Calculated properties

| Formula | Symmetry | Case | Theory | Remark | Lowest value of q among the stable charge states [e] |
|---|---|---|---|---|---|
| indium gallium zinc oxide | R3m | Ba substitutional on Ga (Ba_Ga) | DD-RSH-CAM | a lower state may be missing; a further charge may be stable; this method missed its lab check | -1 |
| m-zirconium dioxide | - | Ge substitutional on Zr (Ge_Zr) | DD-RSH-CAM | - | -2 |
| hexagonal boron nitride | - | W substitutional on B (W_B) | HSE06 | a charge may not be stable | -2 |
| HZO | P2₁ | Ti substitutional on Hf (Ti_Hf), ordered phase of the alloy | HSE06 | this method missed its lab check | -2 |
| bixbyite indium(III) oxide | - | Ag interstitial defect (Agᵢ) | r2SCAN with HSE06 band edges | a lower state may be missing | 0.00 |
| Al₇InN₈ | Cm | Au substitutional on Al (Au_Al), alloy with ordered site occupancy, 4b crystallographic site with 4 adjacent nitrogen atoms, 1.90 Å away on average | DD-RSH-CAM | - | -2 |
| 2H-tungsten diselenide | - | Sn substitutional on Se (Sn_Se) | r2SCAN+rVV10 with HSE06 band edges | - | -2 |
| zincblende zinc telluride | - | Cr interstitial defect (Crᵢ) | HSE06 | a lower state may be missing; the guest may have taken a host atom's site; this method missed its lab check | 0.00 |
| zincblende aluminum antimonide | - | Cu interstitial defect (Cuᵢ) | DD-RSH-CAM | a lower state may be missing; the guest may have taken a host atom's site; a further charge may be stable; this method missed its lab check | -1 |
| quartz (silica) | P3₂21 | Cu substitutional on Si (Cu_Si) | HSE06 | this method missed its lab check | -2 |
| wurtzite BeO | P63mc | interstitial Mg | DD-RSH-CAM | the carriers may be the host's own; a lower state may be missing; the guest may have taken a host atom's site; a further charge may be stable; this method missed its lab check | 0.00 |
| magnesium aluminate spinel | - | Fe substitutional on Mg (Fe_Mg) | DD-RSH-CAM | a further charge may be stable; this method missed its lab check | 0.00 |
| zirconium silicate | I4₁/amd | Gd substitutional on Si (Gd_Si) | HSE06 | not checked against measurements | -1 |
| zinc-blende CdS | F-43m | As on S's site | r2SCAN with HSE06 band edges | this method missed its lab check | -1 |
| Al7BN8 | Cm | interstitial Cl, an ordered alloy | DD-RSH-CAM | a lower state may be missing; this method missed its lab check | -1 |
| beta-silicon nitride | - | O interstitial defect (Oᵢ) | r2SCAN with HSE06 band edges | a lower state may be missing | -2 |
| 2H-molybdenum disulphide | - | Ce substitutional on Mo (Ce_Mo) | DD-RSH-CAM | not checked against measurements | -2 |
| cadmoselite (cadmium selenide) | - | C substitutional on Se (C_Se) | DD-RSH-CAM | a charge may not be stable; a further charge may be stable | -2 |
| alpha-quartz GeO2 | P3121 | interstitial Mo | DD-RSH-CAM | a lower state may be missing; this method missed its lab check | -2 |
| corundum (aluminum oxide) | - | Hf substitutional on Al (Hf_Al) | HSE06 | a charge may not be stable; a further charge may be stable; this method missed its lab check | -3 |
| hafnon (hafnium silicate) | - | Ge substitutional on Hf (Ge_Hf) | HSE06 | a further charge may be stable | -2 |
| carbon | Fd3̄m | Mn interstitial defect (Mnᵢ) | r2SCAN with HSE06 band edges | a lower state may be missing; a charge may not be stable | -2 |
| B-Ta2O5 | C2/c | W on Ta's site | DD-RSH-CAM | a charge may not be stable | -3 |
| 3C-silicon carbide | F4̄3m | Ca substitutional on Si (Ca_Si) | HSE06 | a further charge may be stable | -2 |
| alpha-gallium(III) oxide | R3̄c | Ni substitutional on Ga (Ni_Ga) | HSE06 | this method missed its lab check | -1 |
| zincblende gallium antimonide | - | Ti interstitial defect (Tiᵢ) | r2SCAN+rVV10 with HSE06 band edges | a lower state may be missing; a further charge may be stable | 0.00 |
| 2H-WS2 | P63/mmc | Ce on W's site | r2SCAN+rVV10 with HSE06 band edges | not checked against measurements | -2 |
| GeAsSe | Pnna | N interstitial defect (Nᵢ) | DD-RSH-CAM | a lower state may be missing; a further charge may be stable; this method missed its lab check | -1 |
| cubic cerium dioxide | - | N interstitial defect (Nᵢ) | r2SCAN with HSE06 band edges | a lower state may be missing; a charge may not be stable; a further charge may be stable; the carriers may be the host's own | -3 |
| B4C | Cm | interstitial Si | r2SCAN with HSE06 band edges | a lower state may be missing; the guest may have taken a host atom's site | -2 |
| MgO | Fm-3m | interstitial N | HSE06 | a lower state may be missing; the guest may have taken a host atom's site; a charge may not be stable; a further charge may be stable; this method missed its lab check | -3 |
| cuprite (copper(I) oxide) | - | Cd substitutional on Cu (Cd_Cu) | HSE06 | a charge may not be stable; this method missed its lab check | -1 |